Crystal  Space group  System  Method  Remark  Vertical emission energy for radiative capture of a hole by the defect in charge state -3 [eV]  Vertical photoionisation energy for hole release from charge state -2 [eV]
monoclinic hafnium(IV) oxide  #14  complex formed by a Sr-on-Hf substitution and the H interstitial, μ_tot(q = -2) = 1 μB, μ_tot(q = -3) = 0 μB  r2SCAN  one charge is never the lowest (negative U); the pair isn't bound at some charges; the host also self-traps holes; such energies were too low in their lab check  0.68  4.26